Computed values

When monoclinic MgNaBO3 in C2/c is calculated with r2SCAN, the mean Bader charge on sodium atoms is 0.88 e, the mean Bader charge on magnesium atoms is 1.77 e, the mean Bader charge on boron atoms is 2.40 e and the mean Bader charge on oxygen atoms is -1.68 e.
When tetragonal Ta2TiZnBa4O12 in I4_1/amd is calculated with r2SCAN, the shortest Ta–O bond length is 1.92 Å, the shortest Ti–O bond length is 1.97 Å, the shortest Zn–O bond length is 2.10 Å and the shortest Ba–O bond length is 2.83 Å.
When TbDyAg2Te4 in Cmm2 is calculated with HSE06 (remark: 4f levels left out), the calculated direct band gap is 1.47 eV, the calculated energy gap including spin-orbit interaction is 1.35 eV and the calculated direct gap Eg,dir with spin-orbit coupling included is 1.39 eV.
When C11H18O4 in P21 is calculated with r2SCAN+rVV10, the mean Bader charge on carbon atoms is 0.28 e, the mean Bader charge on hydrogen atoms is 0.10 e and the mean Bader charge on oxygen atoms is -1.20 e.
We ran r2SCAN on cubic GaZn6Ca12 in Im-3 and found that its real part of the dielectric function at 633 nm is -11 and its ε2 at 633 nm is 9.8.
When monoclinic MnCo3MgO8 in C2 is calculated with r2SCAN+U, the highest spin moment in any atom-centred sphere is 2.63 Bohr magnetons.
When hexagonal Rh3Th7 in P6_3mc is calculated with r2SCAN, the mean Bader charge on thorium atoms is 0.83 e and the mean Bader charge on rhodium atoms is -1.93 e.
When monoclinic OsGaSrO5 in C2/c is calculated with HSE06, the calculated direct band gap is 2.59 eV.
We ran r2SCAN on Gd3Mg2Au3In in Amm2 and found that its calculated energy gap including spin-orbit interaction is 0.00 eV.
We ran r2SCAN on Cs3AgF6 in I4/mmm and found that its ΔHf is -2.30 eV/atom.
When orthorhombic IrFeSc in Imma is calculated with r2SCAN with spin–orbit coupling, the magnetocrystalline anisotropy energy per unit volume is 4.87 MJ/m³, the magnetic anisotropy energy (MAE) is 1.4 meV per magnetic atom, the anisotropy field is 19 T, the hardness parameter κ is 3.94, the theoretical maximum energy product is 79 kJ/m³ and the magnetization due to electron spin is 0.63 T.
We ran r2SCAN+rVV10 on rhombohedral CH6F6N3P in R-3m and found that its shortest H–N bond length is 1.01 Å, its shortest C–N bond length is 1.33 Å and its shortest P–F bond length is 1.62 Å.
When orthorhombic cadmium iodate in P2_12_12_1 is calculated with r2SCAN+rVV10, the Vzz at the Cd nucleus is -2.74 ×10²¹ V/m² and the EFG asymmetry (Cd) is 0.34.
We ran r2SCAN on tetragonal AlGa2Ti4Ge5 in I-4m2 and found that its n(Ti 3d) per atom summed over filled states is 3.0, its occupied Ti 3d band center relative to the Fermi level is -1.68 eV, its n(Ga 4s) per atom summed over filled states is 1.1, its occupied Ga 4s band center relative to the Fermi level is -6.50 eV, its n(Ga 4p) per atom summed over filled states is 2.2 and its occupied Ga 4p band center relative to the Fermi level is -3.72 eV.
We ran r2SCAN on hexagonal germanium dioxide in P6_322 and found that its Vzz at the Ge nucleus is 0.043 ×10²¹ V/m², its EFG asymmetry (Ge) is 0.00, its absolute value of the nuclear quadrupole coupling constant of germanium is 0.203 MHz and its highest zero-field quadrupole resonance frequency of the Ge nuclei is 0.034 MHz.
We ran HSE06 on triclinic V2O3F3 in P1 and found that its calculated band gap is 2.85 eV.